amorphous oxide of Ga and Zn in the atomic ratio 2:1, O atom (bonded to 2 Ga and 1 Zn at 1.85 to 1.95 Å), defect-free, melt-quenched sample 6
functional: r²SCAN
remark: such values missed their lab check; a learned potential made the glass
quadrupole coupling C_Q of ¹⁷O: -3.56 MHz
field-gradient asymmetry η: 0.71

amorphous In-Ga-Zn oxide (In:Ga:Zn = 1:1:2), O atom (bonded to 2 Ga and 1 Zn; 3.16 Å from the defect) at an O vacancy (charge 0; the missing O was bonded to 2 Ga and 1 Zn; nearest metals Zn at 1.5 Å, Ga at 1.8 Å, Ga at 2.1 Å, Zn at 3.1 Å and Zn at 3.3 Å)
functional: LAK on r²SCAN geometries
remark: such values missed their lab check; a learned potential made the glass; includes a lasting rearrangement of the glass
quadrupole coupling C_Q of ¹⁷O: 4.38 MHz

non-crystalline In–Ga–Zn oxide with [In]:[Ga]:[Zn] = 3:1:2, O atom (bonded to 3 In and 1 Zn; 3.57 Å from the defect) at an O vacancy (charge +2; the missing O was bonded to 4 In; nearest metals In at 2.3 Å, In at 2.4 Å, In at 2.5 Å, In at 2.6 Å and Ga at 3.5 Å)
functional: LAK on r²SCAN geometries
remark: such values missed their lab check; a learned potential made the glass
quadrupole coupling C_Q of ¹⁷O: -1.68 MHz

non-crystalline In–Ga–Zn oxide with [In]:[Ga]:[Zn] = 3:2:1, O atom (bonded to 2 In and 1 Ga at 1.85 to 2.25 Å), defect-free, melt-quenched sample 8
functional: r²SCAN
remark: such values missed their lab check; a learned potential made the glass
quadrupole coupling C_Q of ¹⁷O: 5.05 MHz
field-gradient asymmetry η: 0.43

amorphous oxide of In and Ga in the atomic ratio 1:2, O atom (neighbours Ga at 1.81 Å (which has 4 O), Ga at 1.87 Å (4 O), In at 2.17 Å (4 O); 2.36 Å from the defect) at interstitial H (charge -1; as H on metal; nearest metals Ga at 1.8 Å, In at 2.0 Å, In at 2.7 Å, Ga at 3.2 Å and In at 3.4 Å)
functional: LAK on r²SCAN geometries
remark: such values missed their lab check; a learned potential made the glass; usually not the lowest form at this charge
quadrupole coupling C_Q of ¹⁷O: 4.58 MHz
field-gradient asymmetry η: 0.44

amorphous oxide of In and Ga in the atomic ratio 1:5, O atom (bonded to 3 Ga; 3.61 Å from the defect) at interstitial H (charge +1; as a hydroxyl; nearest metals Ga at 2.4 Å, Ga at 2.6 Å, Ga at 2.9 Å, Ga at 2.9 Å and In at 3.1 Å)
functional: r²SCAN
remark: such values missed their lab check; a learned potential made the glass; includes a lasting rearrangement of the glass
quadrupole coupling C_Q of ¹⁷O: 3.88 MHz
field-gradient asymmetry η: 0.69

amorphous oxide of In and Ga in the atomic ratio 1:1, O atom (bonded to 3 In at 2.04 to 2.10 Å), defect-free, melt-quenched sample 7
functional: HSE06 on r²SCAN geometries
remark: such values missed their lab check; a learned potential made the glass
quadrupole coupling C_Q of ¹⁷O: 5.36 MHz

amorphous Ga-Zn oxide (Ga:Zn = 1:1), O atom (bonded to 3 Ga at 1.83 to 2.08 Å), defect-free, quenched sample 8
functional: r²SCAN
remark: such values missed their lab check; a learned potential made the glass
quadrupole coupling C_Q of ¹⁷O: 4.47 MHz
field-gradient asymmetry η: 0.42

amorphous oxide of In and Zn in the atomic ratio 1:3, O atom (bonded to 4 Zn; 2.99 Å from the defect) at interstitial H (charge -1; as H on metal; nearest metals Zn at 1.6 Å, In at 1.9 Å, Zn at 2.7 Å, Zn at 3.0 Å and Zn at 3.1 Å)
functional: LAK on r²SCAN geometries
remark: such values missed their lab check; a learned potential made the glass; usually not the lowest form at this charge; the sign means little, as η is near 1
quadrupole coupling C_Q of ¹⁷O: -2.04 MHz

amorphous oxide of In and Zn in the atomic ratio 5:1, O atom (neighbours Zn at 1.97 Å (which has 4 O), In at 2.23 Å (5 O), In at 2.27 Å (5 O), In at 2.33 Å (6 O); 2.8 Å from the defect) at interstitial H (charge -1; as H on metal; nearest metals In at 1.7 Å, In at 1.8 Å, In at 2.7 Å, Zn at 3.4 Å and Zn at 3.6 Å)
functional: LAK on r²SCAN geometries
remark: such values missed their lab check; a learned potential made the glass; usually not the lowest form at this charge; the sign means little, as η is near 1
quadrupole coupling C_Q of ¹⁷O: 1.46 MHz
field-gradient asymmetry η: 0.94

a-InGaZnO$_4$ (cooling rate 3 K/ps), O atom (bonded to 1 In and 3 Zn; 3.94 Å from the defect) at interstitial H (charge -1; as H on metal; nearest metals Ga at 1.8 Å, In at 1.9 Å, Ga at 2.6 Å, In at 2.8 Å and Zn at 3.5 Å)
functional: HSE06 on r²SCAN geometries
remark: such values missed their lab check; a learned potential made the glass; usually not the lowest form at this charge; includes a lasting rearrangement of the glass; the sign means little, as η is near 1
quadrupole coupling C_Q of ¹⁷O: -2.53 MHz

amorphous In-Ga-Zn oxide (In:Ga:Zn = 1:3:6), O atom (bonded to 2 Ga and 1 Zn; 2.94 Å from the defect) at an O vacancy with one H 2.3 Å away (charge -1; as H on metal; the missing O was bonded to 1 Ga and 3 Zn; the metals nearest to the vacant site are Ga at 1.5 Å, Zn at 1.7 Å, Zn at 1.7 Å, Zn at 2.6 Å and In at 3.4 Å)
functional: HSE06 on r²SCAN geometries
remark: such values missed their lab check; a learned potential made the glass; metals trap two of the electrons, and in HSE06 such forms are almost never as stable as charge +1
quadrupole coupling C_Q of ¹⁷O: 4.68 MHz

non-crystalline In–Ga–Zn oxide with [In]:[Ga]:[Zn] = 2:1:2, O atom (bonded to 1 In and 2 Zn; 3.90 Å from the defect) at interstitial H (charge -1; as a hydroxyl; nearest metals Zn at 2.3 Å, Zn at 2.4 Å, In at 2.4 Å, Zn at 2.5 Å and Ga at 3.3 Å)
functional: LAK on r²SCAN geometries
remark: such values missed their lab check; a learned potential made the glass; it may ionize in a larger cell; metals trap two of the electrons, and in HSE06 such forms are almost never as stable as charge +1
quadrupole coupling C_Q of ¹⁷O: 5.62 MHz

non-crystalline In–Ga–Zn oxide with [In]:[Ga]:[Zn] = 1:2:1, O atom (bonded to 1 In, 1 Ga and 1 Zn; to 1 In, 2 Ga and 1 Zn without the defect; 3.39 Å from the defect) at interstitial H (charge -1; as H on metal; nearest metals Ga at 1.5 Å, Zn at 2.3 Å, Ga at 3.1 Å, Ga at 3.2 Å and Ga at 3.2 Å)
functional: HSE06 on r²SCAN geometries
remark: such values missed their lab check; a learned potential made the glass; usually not the lowest form at this charge
quadrupole coupling C_Q of ¹⁷O: 5.14 MHz

amorphous In-Ga-Zn oxide (In:Ga:Zn = 4:1:1), O atom (bonded to 3 In and 1 Zn; 2.81 Å from the defect) at an O vacancy (charge +2; the missing O was bonded to 2 In and 1 Ga; nearest metals Ga at 2.2 Å, In at 2.3 Å, In at 2.4 Å, Zn at 3.0 Å and In at 3.0 Å)
functional: LAK on r²SCAN geometries
remark: such values missed their lab check; a learned potential made the glass; includes a lasting rearrangement of the glass
quadrupole coupling C_Q of ¹⁷O: -2.00 MHz

amorphous oxide of In and Ga in the atomic ratio 3:1, O atom (bonded to 2 In and 2 Ga; 3.97 Å from the defect) at an O vacancy (charge +2; the missing O was bonded to 3 In and 1 Ga; nearest metals In at 1.9 Å, In at 2.2 Å, Ga at 2.4 Å, In at 2.6 Å and In at 3.3 Å)
functional: LAK on r²SCAN geometries
remark: such values missed their lab check; a learned potential made the glass
quadrupole coupling C_Q of ¹⁷O: 2.67 MHz

amorphous oxide of In and Ga in the atomic ratio 2:1, O atom (bonded to 4 In at 2.09 to 2.30 Å), defect-free, melt-quenched sample 6
functional: r²SCAN
remark: such values missed their lab check; a learned potential made the glass
quadrupole coupling C_Q of ¹⁷O: 3.04 MHz
field-gradient asymmetry η: 0.30

amorphous oxide of Ga and Zn in the atomic ratio 1:5, O atom (bonded to 2 Ga and 1 Zn; 2.54 Å from the defect) at an O vacancy holding one H (charge -1; as H on metal; the missing O was bonded to 1 Ga and 3 Zn; nearest metals Ga at 1.6 Å, Zn at 1.8 Å, Zn at 2.1 Å, Zn at 2.7 Å and Ga at 3.2 Å)
functional: r²SCAN
remark: such values missed their lab check; a learned potential made the glass; metals trap two of the electrons, and in HSE06 such forms are almost never as stable as charge +1
quadrupole coupling C_Q of ¹⁷O: 4.66 MHz
field-gradient asymmetry η: 0.70

amorphous In-Ga-Zn oxide (In:Ga:Zn = 2:1:3), O atom (bonded to 1 In, 1 Ga and 2 Zn; 3.39 Å from the defect) at an O vacancy holding two H (charge +2; as one H on metal and a hydroxyl; the missing O was bonded to 1 Ga and 3 Zn; nearest metals Zn at 1.9 Å, Zn at 2.0 Å, Zn at 2.3 Å, Ga at 3.1 Å and Zn at 3.4 Å)
functional: LAK on r²SCAN geometries
remark: such values missed their lab check; a learned potential made the glass
quadrupole coupling C_Q of ¹⁷O: 1.71 MHz

amorphous Ga2O3, O atom (of a hydroxyl; neighbours Ga at 2.05 Å (which has 6 O), Ga at 2.12 Å (5 O), Ga at 2.19 Å (5 O); H at 0.979 Å; 0.98 Å from the defect) at interstitial H (charge +1; as a hydroxyl; nearest metals Ga at 2.5 Å, Ga at 2.5 Å, Ga at 2.6 Å, Ga at 2.8 Å and Ga at 2.8 Å)
functional: HSE06 on r²SCAN geometries
remark: such values missed their lab check; a learned potential made the glass
quadrupole coupling C_Q of ¹⁷O: -5.13 MHz
field-gradient asymmetry η: 0.21

non-crystalline In–Ga–Zn oxide with [In]:[Ga]:[Zn] = 10:1:1, O atom (bonded to 1 In, 1 Ga and 1 Zn; 3.72 Å from the defect) at interstitial H (charge -1; as a hydroxyl; nearest metals In at 2.4 Å, In at 2.7 Å, In at 2.8 Å, Ga at 2.9 Å and In at 3.4 Å)
functional: HSE06 on r²SCAN geometries
remark: such values missed their lab check; a learned potential made the glass; the structure isn't a minimum in HSE06; it may ionize in a larger cell; metals trap two of the electrons, and in HSE06 such forms are almost never as stable as charge +1; includes a lasting rearrangement of the glass
quadrupole coupling C_Q of ¹⁷O: 5.18 MHz

amorphous oxide of In and Zn in the atomic ratio 1:1, O atom (bonded to 3 In and 1 Zn; to 2 In and 2 Zn without the defect; 2.01 Å from the defect) at an O vacancy with one H 4.1 Å away (charge -1; as H on metal; the missing O was bonded to 2 In and 2 Zn; the metals nearest to the vacant site are Zn at 1.6 Å, In at 1.8 Å, In at 2.5 Å, In at 3.1 Å and Zn at 3.3 Å)
functional: LAK on r²SCAN geometries
remark: such values missed their lab check; a learned potential made the glass; metals trap two of the electrons, and in HSE06 such forms are almost never as stable as charge +1
quadrupole coupling C_Q of ¹⁷O: -0.86 MHz

amorphous oxide of In and Zn in the atomic ratio 2:1, O atom (bonded to 2 In and 2 Zn; 3.31 Å from the defect) at an O vacancy (charge +2; the missing O was bonded to 2 In and 1 Zn; nearest metals In at 2.4 Å, Zn at 2.6 Å, In at 2.8 Å, In at 3.0 Å and In at 3.1 Å)
functional: HSE06 on r²SCAN geometries
remark: such values missed their lab check; a learned potential made the glass
quadrupole coupling C_Q of ¹⁷O: 2.58 MHz

non-crystalline In–Ga–Zn oxide with [In]:[Ga]:[Zn] = 1:1:4, O atom (bonded to 4 Zn; 2.86 Å from the defect) at an O vacancy with one H 3.8 Å away (charge -1; as H on metal; the missing O was bonded to 1 In, 1 Ga and 2 Zn; the metals nearest to the vacant site are Zn at 1.6 Å, In at 1.6 Å, Zn at 2.1 Å, Zn at 2.4 Å and Ga at 2.9 Å)
functional: r²SCAN
remark: such values missed their lab check; a learned potential made the glass; it may ionize in a larger cell; metals trap two of the electrons, and in HSE06 such forms are almost never as stable as charge +1
quadrupole coupling C_Q of ¹⁷O: -2.54 MHz
field-gradient asymmetry η: 0.62

amorphous oxide of In and Zn in the atomic ratio 1:5, O atom (bonded to 4 Zn; 3.81 Å from the defect) at interstitial H (charge +1; as a hydroxyl; nearest metals Zn at 2.4 Å, Zn at 2.5 Å, Zn at 2.5 Å, Zn at 2.6 Å and In at 2.7 Å)
functional: LAK on r²SCAN geometries
remark: such values missed their lab check; a learned potential made the glass
quadrupole coupling C_Q of ¹⁷O: 2.67 MHz

non-crystalline In–Ga–Zn oxide with [In]:[Ga]:[Zn] = 1:4:1, O atom (bonded to 2 Ga and 1 Zn; 3.56 Å from the defect) at interstitial H (charge +1; as a hydroxyl; nearest metals Zn at 2.5 Å, Ga at 2.5 Å, Ga at 2.6 Å, Zn at 2.6 Å and Ga at 2.7 Å)
functional: HSE06 on r²SCAN geometries
remark: such values missed their lab check; a learned potential made the glass
quadrupole coupling C_Q of ¹⁷O: 6.48 MHz

amorphous oxide of Ga and Zn in the atomic ratio 1:2, O atom (bonded to 4 Zn; 2.75 Å from the defect) at an O vacancy holding two H (charge +2; as one H on metal and a hydroxyl; the missing O was bonded to 1 Ga and 3 Zn; nearest metals Ga at 1.7 Å, Zn at 2.3 Å, Zn at 2.8 Å, Zn at 3.0 Å and Zn at 3.4 Å)
functional: HSE06 on r²SCAN geometries
remark: such values missed their lab check; a learned potential made the glass
quadrupole coupling C_Q of ¹⁷O: -1.87 MHz

amorphous In-Ga-Zn oxide (In:Ga:Zn = 2:3:1), O atom (bonded to 2 In, 1 Ga and 1 Zn; 3.26 Å from the defect) at an O vacancy holding one H (charge +1; as H on metal; the missing O was bonded to 3 In and 1 Ga; nearest metals In at 2.3 Å, In at 2.4 Å, Ga at 2.4 Å, In at 2.5 Å and Ga at 2.8 Å)
functional: LAK on r²SCAN geometries
remark: such values missed their lab check; a learned potential made the glass
quadrupole coupling C_Q of ¹⁷O: -4.42 MHz

amorphous Ga-Zn oxide (Ga:Zn = 5:1), O atom (bonded to 3 Ga; 3.33 Å from the defect) at interstitial H (charge -1; as a hydroxyl; nearest metals Ga at 2.4 Å, Ga at 2.5 Å, Ga at 2.5 Å, Ga at 2.6 Å and Zn at 2.6 Å)
functional: HSE06 on r²SCAN geometries
remark: such values missed their lab check; a learned potential made the glass; metals trap two of the electrons; includes a lasting rearrangement of the glass
quadrupole coupling C_Q of ¹⁷O: 5.34 MHz

In$_2$O$_3$ in the amorphous phase, O atom (bonded to 4 In; to 3 In without the defect; 3.81 Å from the defect) at interstitial H (charge -1; as a hydroxyl; nearest metals In at 2.6 Å, In at 2.7 Å, In at 2.9 Å, In at 3.2 Å and In at 3.2 Å)
functional: LAK on r²SCAN geometries
remark: such values missed their lab check; a learned potential made the glass; metals trap two of the electrons, and in HSE06 such forms are almost never as stable as charge +1; includes a lasting rearrangement of the glass
quadrupole coupling C_Q of ¹⁷O: 1.23 MHz